We ran r²SCAN on N diffusion in bulk Ir (remark: this method missed its lab check) and found that its energy of the substitutional N above the most stable state of N there is 0.93 eV and its energy of the interstitial N above the most stable state of N there is 0.00 eV.